First-principles data

## Ba2EuWO6 (R-3)
r2SCAN meta-GGA results
computed band gap of the insulating spin channel: 3.61 eV

## RbKV2O6 (C2/c, no. 15)
HSE06 hybrid DFT results
computed band gap: 4.65 eV

## VCrRuGe (F-43m, no. 216)
r2SCAN meta-GGA results
wavelength of the reflectance dip: 400 nm
reflectance at the dip: 57 %

## Ti3P (I-4)
r2SCAN meta-GGA results
resistivity × MFP, worst axis: 42.6 ×10⁻¹⁶ Ω m²

## Y2Au4In3 (P-3m1, no. 164)
r2SCAN meta-GGA results
electric field gradient V_zz at Y: 1.17 ×10²¹ V/m²
Y-site field-gradient asymmetry parameter: 0.00

## NiGaAtO6 (P-31c)
r2SCAN+U results
distance between the nearest gallium and oxygen atoms: 1.98 Å
distance between the nearest astatine and oxygen atoms: 2.00 Å
distance between the nearest nickel and oxygen atoms: 2.12 Å

## RhI3 (C2/m, no. 12)
r2SCAN+rVV10 shifted to the HSE06 gap results
computed excess of the optical onset over the energy gap: 0.13 eV
direct-transition absorption onset at α = 10 × 10⁴ cm⁻¹: 2.25 eV
coefficient of direct absorption for 589 nm light: 3.3 per μm
limiting efficiency of a 0.5-micrometre-thick solar cell based on the direct absorption spectrum: 20.5 %

## CrB-type SrGe (Cmcm, no. 63)
r2SCAN meta-GGA results
minimum Ge–Ge interatomic distance: 2.64 Å
distance between the nearest strontium and germanium atoms: 3.28 Å

## Zr2NiRh (P21/m, no. 11)
r2SCAN meta-GGA results
unscreened free-electron (Drude) plasma energy: 3.97 eV
unscreened plasma energy (minimum over polarisation directions): 3.59 eV
lowest bulk plasmon energy: 13.21 eV
localized surface plasmon resonance quality factor −ε_1/ε_2 at 633 nm: 0.07
absorptance averaged over the solar spectrum in the opaque limit: 41 %
daylight transmittance of a 10 nm film: 22 %

## Mg8Pd2Sn3 (Cmmm, no. 65)
r2SCAN meta-GGA results
computed band gap: 0.00 eV

## BaCr(BO3)2 (P-1, no. 2)
r2SCAN+U results
electron effective mass for density of states calculations: 0.95 m0
300 K effective density of conduction-band states N_C: 2.3e+19 per cm³
energy separation to the next conduction band of the same spin: 3.18 eV
energy separation to the opposite-spin conduction band minimum: 2.20 eV
hole effective mass m_h*: 2.9 m0
hole DOS effective mass: 3.8 m0

## PbIn2CrF8 (P-1, no. 2)
r2SCAN+U results
formation energy: -2.54 eV per atom

## Mn3CrSe6 (R3, no. 146)
r2SCAN meta-GGA results
K_0: 73 GPa

## SrPt4Ga2Al (R-3m, no. 166)
r2SCAN meta-GGA results
hyperbolic bandwidth: 0.00 eV
⟨ε_2^inter⟩ (800–2500 nm): 36

## Zr3AuS (Cmcm, no. 63)
r2SCAN meta-GGA results
Zr 4d partial density of states at the Fermi level per eV per Zr atom: 1.17
Au 5d partial density of states at the Fermi level per eV per Au atom: 0.20
S 3p partial density of states at the Fermi level per eV per S atom: 0.039

## Sc4GaSnC2 (P-6m2, no. 187)
r2SCAN meta-GGA results
K_0: 98 GPa